Computed values

* SrPtIn (space group Pnma), (010) surface, 9.1 Å film: DFT-PBEsol DOS near E_F (about ±0.2 eV) 0.585 states/eV per atom